Formula; Symmetry; Functional; E_form [eV atom⁻¹]
PtCoGe; P3m1; PBEsol; -0.2